{"formula": "As3SbSe2Te4", "sg": "R3m", "xc": "r²SCAN+D3(BJ)", "remark": "without LO-TO splitting", "ω_max(Γ) [cm⁻¹]": 210}
{"formula": "BiPO2F6", "sg": "P-1", "case": "lattice parameters set to SbPO2F6 values", "xc": "rVV10", "remark": "without LO-TO splitting", "ω_max(Γ) [cm⁻¹]": 1115}